slab model of the tetragonal Hf$_{0.5}$Zr$_{0.5}$O$_2$ (112) surface (P42/nmc, free-standing, 8 cation layers), indexed on a 3.6 × 3.6 × 5.2 Å cell, Hf and Zr in alternate planes, with 1 NH3 taken up on each face per 37 Å² cell / r2SCAN+rVV10 (remark: the same calculation in HSE06 missed its lab check; it may have no barrier to the lower form; sensitive to the arrangement of H; only metastable; the k-mesh can miss a band edge) / ionisation energy (from the bulk band edge, face with the higher vacuum level): 7.38 eV / ionisation energy (from the bulk band edge, face with the lower vacuum level): 7.25 eV
vacuum-separated HfO$_2$ (100) slab containing 6 cation planes and constructed from the cubic structure (space group Fm-3m), with 2 H2O taken up on each face per 25 Å² cell / one-shot HSE06 on r2SCAN+rVV10 orbitals and geometries (remark: not checked against measurements; the film left that phase as it relaxed, and what it became depends on the search; sensitive to the arrangement of H; the k-mesh can miss a band edge) / ionisation energy (face with the higher vacuum level): 7.37 eV / ionisation energy (face with the lower vacuum level): 6.15 eV
free-standing ZrO$_2$ slab (parent phase: antipolar orthorhombic Pbca, orientation: (001), cation layers: 6), indexed on a 10.1 × 5.3 × 5.1 Å cell, bare, doped with 1 Al for Zr and 1 interstitial H per 53 Å² cell, dopants in the second cation layer / one-shot HSE06 on r2SCAN+rVV10 orbitals and geometries (remark: not checked against measurements; includes a lasting rearrangement of the host; the k-mesh can miss a band edge) / ionisation energy (face near the dopants): 8.75 eV / ionisation energy (far face): 7.54 eV / electron affinity (face near the dopants): 3.87 eV / electron affinity (far face): 2.67 eV / calculated band gap (counting any surface states): 4.88 eV